Computed values

V-for-Ru substitution in amorphous Ru$_{80}$P$_{20}$, site average / PBEsol on r2SCAN geometries (remark: not checked against measurements; a learned potential made the glass; sites were chosen for an easy hop of the host's atom) / defect-pair binding energy with a neighbouring V_Ru (positive: attractive, negative: repulsive): 0.00 eV / E$_{m}$ into a neighbouring V_Ru: 0.70 eV
a regular Ge-Ge bond near the interface of GeO2 on Ge(001) (model 2), 0.3 Å into the Ge from interface 1, at a site bonded to 3 Ge + 1 O / TASK (remark: one site in one model; one charge is only metastable; the same calculation in HSE06 missed its lab check) / (+2/0) charge transition level above the Ge VBM: -1.20 eV
N_i point defect near the interface of a-HfO$_{2}$ on a-InGaZn$_{4}$O$_{7}$, 0.6 Å into the amorphous HfO2 from interface 2, bonded to 3 O at charge +5, bonded to 1 Hf + 1 In + 1 O + 1 Zn at charge -1 / HISS (remark: one site in one model; a metastable level in HSE06; includes a wider rearrangement of the stack; its depth differs with its charge; the same calculation in HSE06 missed its lab check) / E(+2/+1) − E$_{V}$, with E$_{V}$ of amorphous InGaZn$_{4}$O$_{7}$: 3.03 eV
NbC in Fm-3m, interstitial Cr / RPBE on r2SCAN geometries (remark: not checked against measurements; the ideal crystal is unstable in this method) / dissolution energy of Cr, referenced to bulk Cr: 5.68 eV
isolated Mn adatom on Os(0001) at an A step (square microfacet) / transition-state theory on r2SCAN+rVV10 (remark: this method missed its lab check on barriers) / ledge-diffusion hop rate per path along the step bottom at 25 °C: 220 s⁻¹ / ledge-diffusion hop rate per path along the step bottom at 100 °C: 26000 s⁻¹ / ledge-diffusion hop rate per path along the step bottom at 250 °C: 6e+06 s⁻¹ / ledge-diffusion hop rate per path along the step bottom at 400 °C: 1.2e+08 s⁻¹
alpha-Al2O3 in R-3c, interstitial Co, charge 0, spin 1/2, about C1 symmetry, nucleus: O with 4 Al at 1.89 to 2.00 Å and 1 Co at 2.24 Å, 2.24 Å from the atom with the most spin / HSE06 hybrid DFT (remark: this charge is never the stable one) / p-projected spin magnetization within the atom's PAW sphere: 0.014 electrons
V_In near the interface of coherently strained In$_{0.5}$Ga$_{0.5}$As on InP(001), 2.2 Å into the In$_{0.5}$Ga$_{0.5}$As from interface 1, site bonded to 4 As / HISS (remark: one site in one model; the defect moves or rebonds away from this site; not converged with the cell's size; a broken-symmetry spin state; the same calculation in HSE06 missed its lab check) / effective correlation energy U for defect charge q = 0: -0.34 eV / effective correlation energy U for defect charge q = -1: 0.03 eV
amorphous InGaZnO_x (In/Ga/Zn molar ratio 3/2/1), Ga atom (bonded to 4 O at 1.81 to 1.91 Å), pristine structure from quench run 3 / HSE06 on r2SCAN geometries (remark: such values missed their lab check; a learned potential made the glass) / ⁷¹Ga quadrupole coupling C_Q (eQV_zz/h): 22.6 MHz
amorphous InGaZnO$_{4}$, O atom (bonded to 2 Ga and 1 Zn; 3.43 Å from the defect) at an O vacancy with one H 2.7 Å away (charge -1; as H on metal; the missing O was bonded to 1 In and 2 Zn; the metals nearest to the vacant site are Zn at 1.2 Å, Zn at 1.8 Å, In at 2.3 Å, Ga at 2.9 Å and Ga at 2.9 Å) / r2SCAN meta-GGA (remark: not checked against measurements; a learned potential made the glass; metals trap two of the electrons, and in HSE06 such forms are almost never as stable as charge +1; without the cell's charged background, about 0.2 eV higher per unit of positive charge; with the core hole its sign may differ) / initial-state ΔBE(O 1s) vs. the O mean in the defect-free film: -0.20 eV / initial-state chemical shift of the O 1s XPS binding energy from the same atom's defect-free value: -0.16 eV
unsupported (101) nanosheet comprising 8 cationic layers of t-ZrO$_{2}$ (P42/nmc), each surface loses 4 O per 45 Å² cell and gains 2 F per O lost, hkl referred to a 3.6 × 3.6 × 5.2 Å cell / r2SCAN+rVV10 (remark: not checked against measurements; it may have no barrier to the lower form; only metastable) / bulk-referenced out-of-plane strain between cation planes 2 and 3 (labeled from the higher-vacuum-level side): 1.2 % / bulk-referenced out-of-plane strain between cation planes 3 and 4 (labeled from the higher-vacuum-level side): 0.4 % / bulk-referenced out-of-plane strain between cation planes 4 and 5 (labeled from the higher-vacuum-level side): 0.3 % / bulk-referenced out-of-plane strain between cation planes 5 and 6 (labeled from the higher-vacuum-level side): 0.2 % / bulk-referenced out-of-plane strain between cation planes 6 and 7 (labeled from the higher-vacuum-level side): 0.9 %
wurtzite aluminum nitride in P6$_{3}$mc, scandium dopant on an aluminum site complexed with an aluminum vacancy, most stable geometry for each charge state / DD-r2SCAN (remark: not checked against measurements) / (2-/1-) double acceptor level above the valence band: 3.00 eV / shift per unit pressure of the (-1/-2) defect level measured from the valence band edge, E$_{T}$ − E$_{V}$: 6 meV/GPa / pressure dependence of the (-1/-2) level depth below E$_{C}$, d(E$_{C}$ − E$_{T}$)/dP: 38 meV/GPa
perovskite BaTiO$_{3}$:La,Sc (1 La_Ba + 1 Sc_Ti per 8 f.u.), one special quasirandom structure, stress-free geometry, space group R3m, pseudocubic a ≤ b ≤ c, mechanically clamped single domain at 0 K / DFT-LDA (remark: the same calculation in r2SCAN+rVV10 missed its lab check; the cell is polar, so this may be a frozen ferroelectric's response) / lowest principal static dielectric constant: 51.0 / intermediate principal static dielectric constant: 88.8 / largest principal static dielectric constant: 88.8
bare TiN(100), C atom (in C12H29N3Ta; bonded to 3 H and C; one of 7 alike) of the adsorbed product of the step Ta(NtBu)(NEt2)3 → Ta(NtBu)(NEt2)2* + NEt2*, coverage 0.86 per nm² / r2SCAN ΔSCF on r2SCAN+rVV10 geometries (remark: not checked against measurements; the product may have lower forms) / initial-state part of the C 1s shift (relative to C bonded to 3 H and C in gaseous Ta(NtBu)(NEt2)3, C-C 1.53 Å, after adding the adsorbate-free surface's work function): 0.72 eV
CH$_{3}$CHCHCH$_{2}$(ads) → CH$_{2}$CHCHCH$_{2}$(ads) + H(ads) on the Rh(100) surface / r2SCAN+rVV10//rev-vdW-DF2 (remark: the same calculation in rev-vdW-DF2 missed its lab check) / forward barrier E$_{a}$,fwd, referenced to the adsorbed reactant: 0.25 eV
amorphous InGaZnO_x (In/Ga/Zn molar ratio 3/1/1), O atom (bonded to 3 In and 1 Zn; 3.84 Å from the defect) at an O vacancy holding one H (charge +1; as H on metal; the missing O was bonded to 2 In and 2 Zn; nearest metals Zn at 1.9 Å, Zn at 1.9 Å, In at 2.1 Å, In at 2.5 Å and Zn at 3.7 Å) / HSE06 on r2SCAN geometries (remark: such values missed their lab check; a learned potential made the glass) / oxygen-17 quadrupolar coupling C_Q: -1.54 MHz
clean (111) surface of aluminum, band of the umbrella of CH3 bonded to C (3 modes per cell) at the reacting site after the step Ru(dmbd)(CO)3 → Ru(dmbd)(CO)2* + CO* (dmbd = 2,3-dimethylbutadiene), cell covering 1.1 square nanometres / rev-vdW-DF2 (remark: such values missed their lab check in r2SCAN+rVV10; the product may have lower forms) / intensity-weighted mean harmonic frequency: 1347 cm⁻¹
F-terminated amorphous HfO$_{2}$ (6.7 F nm⁻²), Cl atom (bonded to Hf, and to Hf of the surface) of intact adsorbed HfCl4, adsorbed at a surface density of 0.84 × 10¹⁴ per cm² / r2SCAN ΔSCF on r2SCAN+rVV10 geometries (remark: its lab check passed, but had no case like this; one small patch, and a learned potential made the glass; the surface is metastable, as it has a lower form; a bond of the surface opens) / E$_{B}$(Cl 2p3/2) (adsorbate-free surface E$_{vac}$ = 0, calibrated to one experimental line): 204.19 eV
amorphous In$_{2}$O$_{3}$, In atom (bonded to 5 O; to 4 O without the defect; 2.87 Å from the defect) at interstitial H (charge -1; as a hydroxyl; nearest metals In at 2.5 Å, In at 2.7 Å, In at 2.8 Å, In at 2.9 Å and In at 2.9 Å) / HSE06 on r2SCAN geometries (remark: such values missed their lab check, which had only other elements; a learned potential made the glass; it may ionize in a larger cell; metals trap two of the electrons, and in HSE06 such forms are almost never as stable as charge +1; includes a lasting rearrangement of the glass) / C_Q(¹¹⁵In): 348 MHz
substrate-free ZrO$_{2}$ film with a thickness of 6 cation layers, cut parallel to the (001) plane of the polar Pca21 crystal, 1×2 slab, polar c axis, OH⁻ and H⁺ adsorbed on the positive and negative faces respectively (2 each), 1 Mg-for-Zr substitution and 1 O vacancy, counts per 53 Å² cell, dopants mid-slab / r2SCAN on r2SCAN+rVV10 geometries (remark: not checked against measurements; the doped film is only metastable; includes a rearrangement of a face; sensitive to the arrangement of H; its sign can depend on which middle layer the dopants took) / ΔE$_{vac}$(doped) − ΔE$_{vac}$(undoped) with ΔE$_{vac}$ taken as positive minus negative polar face: -1.38 eV
the intermediate in the aqueous cleavage of the Ga-O bond of Ga(OH)2(H2O)-OGa(OH)2(H2O) (a cluster model of Ga2O3) by NH2OH (by its O), 3 further explicit waters, etchant at 1 mol/L, a path on which the metal first binds the new group; at this point: with the bond whole and a new group other than water on the metal / B3LYP-D4/C-PCM / internuclear distance of the scissile Ga–O bond to the leaving group: 1.889 angstrom
clean Ge(100)-p(2×2) surface with asymmetric dimers, surface Ge atom (bonded to 3 Ge, and to Ga of the adsorbate; 0.2 Å below the adsorbate-free surface's top heavy atom; one of 2 alike) beside reacted GaEt3 (split into C4H10Ga (on Ge) and C2H5 (on Ge)), adsorbed at a surface density of 0.78 × 10¹⁴ per cm² / r2SCAN on r2SCAN+rVV10 geometries (remark: other products may be lower) / ground-state Bader charge of Ge: -0.15 e / Bader charge on core-ionised Ge, counting the hole's positive charge: -0.43 e / CLS_max − CLS_min for Ge 3d5/2 over like atoms (initial state): 0.18 eV
amorphous In-Ga oxide (In:Ga = 1:2), Ga atom (bonded to 4 O at 1.82 to 1.86 Å), defect-free, quenched sample 5 / r2SCAN meta-GGA (remark: such values missed their lab check; a learned potential made the glass) / ⁷¹Ga quadrupole coupling C_Q (eQV_zz/h): -15.2 MHz / quadrupole asymmetry parameter η: 0.82
copper in Fm-3m, zinc as a solute on the (111) face, unreconstructed vicinal (332), close-packed B-type steps (triangular microfacet), terrace width 11.7 Å, one Zn per 7.6 Å of step length, Zn adatom at an hcp terrace site / GGA-PBEsol (remark: converged only to about 0.04 eV) / WF shift vs. the pristine surface: -0.35 eV
Zr substituting for one Si atom at a depth of 2.3 Å in Mo/Si-terminated tetragonal MoSi$_{2}$(110), Zr moves off-site on relaxation / rev-vdW-DF2 (remark: a host atom moved far off its site) / perpendicular height of zirconium measured from the outermost atoms of the clean surface: -1.42 angstrom / Zr displacement from the ideal lattice site: 0.87 angstrom / shortest Zr–Mo distance: 2.54 angstrom / shortest Zr–Si distance: 2.69 angstrom / net charge on zirconium (Bader partitioning): 1.24 e / greatest distance moved by a host atom: 1.23 angstrom
clean NiAl(110), Cl atom (bonded to W, and to Ni of the surface) of intact adsorbed WCl6, adsorbed at a surface density of 1.08 × 10¹⁴ per cm² / PBEsol ΔSCF on r2SCAN+rVV10 geometries (remark: not checked against measurements; partly dissociated, with a bond stretched by over 18%; may be in another magnetic state; at best metastable, as a reacted form is lower) / Cl 2p3/2 binding energy shift relative to Cl bonded to W in gas-phase WCl$_{6}$ (work function of the adsorbate-free surface added): -1.90 eV
amorphous gallium zinc oxide with an atomic Ga:Zn ratio of 1:2, Ga atom (bonded to 4 O at 1.84 to 1.87 Å), pristine structure from quench run 4 / r2SCAN meta-GGA (remark: such values missed their lab check; a learned potential made the glass) / ⁷¹Ga quadrupole coupling C_Q (eQV_zz/h): 10.0 MHz / quadrupole asymmetry parameter η: 0.36
amorphous In-Ga-Zn oxide (In:Ga:Zn = 1:1:2), Zn atom (bonded to 4 O at 1.91 to 2.27 Å), defect-free, quenched sample 7 / r2SCAN meta-GGA (remark: such values missed their lab check; a learned potential made the glass) / ⁶⁷Zn quadrupole coupling constant (C_Q): -27.8 MHz / quadrupole asymmetry parameter η: 0.83
Ga migration along the hcp Ru (11-21)[1-100] symmetric tilt GB / r2SCAN meta-GGA (remark: this method missed its lab check) / energy of Ga in the substitutional position above its ground-state configuration there: 0.00 eV / energy of the Ga_Ru–v_Ru pair above the most favourable Ga configuration there: 1.69 eV
vacancy on the Ga site near the interface of Al$_{2}$SiO$_{5}$ and GaN (0001), 6.1 Å into the GaN from interface 1 (Ga-face (0001) GaN against Al$_{2}$SiO$_{5}$), site bonded to 4 N / HSE06 hybrid DFT (remark: one site in one model; the defect moves or rebonds away from this site) / net spin polarization N↑ − N↓ in charge state +2: 1 μ_B / closest N–N distance across the vacancy at charge +2: 1.43 angstrom / maximum Hirshfeld spin moment on a single atom (N), charge state +2: 0.59 μ_B
amorphous In-Zn oxide (In:Zn = 1:2), Zn atom (bonded to 4 O; 3.43 Å from the defect) at interstitial H (charge -1; as a hydroxyl; nearest metals Zn at 2.3 Å, In at 2.4 Å, Zn at 2.5 Å, Zn at 2.6 Å and In at 3.1 Å) / r2SCAN meta-GGA (remark: not checked against measurements; a learned potential made the glass; it may ionize in a larger cell; metals trap two of the electrons, and in HSE06 such forms are almost never as stable as charge +1; includes a lasting rearrangement of the glass; without the cell's charged background, about 0.2 eV higher per unit of positive charge; with the core hole its sign may differ) / initial-state ΔBE(Zn 1s) vs. the Zn mean in the defect-free film: 0.19 eV / initial-state chemical shift of the Zn 1s XPS binding energy from the same atom's defect-free value: 0.06 eV
Si/Ti-terminated (131) surface of C54-type TiSi$_{2}$ containing one Ag-on-Ti point defect 4.6 Å deep, cell edges a₀ < b₀ < c₀ / rev-vdW-DF2 (remark: this method missed its lab check on pure metals) / substitutional formation energy E$_{form}$ (Ag supplied by solid silver, Ti removed to solid titanium): 3.01 eV
P21/c Hf$_{0.5}$Zr$_{0.5}$O$_{2}$ with 6.25% of the cations replaced by Al and 6.25% by Ta, Hf$_{14}$Zr$_{14}$Al$_{2}$Ta$_{2}$O$_{64}$ SQS supercell, one configuration, matched to the polar phase's (001) plane at 0% biaxial strain, own lowest-energy orientation / r2SCAN+rVV10 / effective number of nearest neighbors of Al: 5.2 / average length of bonds to Al: 1.947 angstrom / effective number of nearest neighbors of Hf: 6.7 / average length of bonds to Hf: 2.127 angstrom / effective number of nearest neighbors of Zr: 6.6 / average length of bonds to Zr: 2.134 angstrom